Calculated properties

Task: estimate the DFT (PBEsol) result for Ba<sub>3</sub>ZnSe<sub>4</sub> (space group R-3c).
Answer: formation energy from the elements -1.70 eV per atom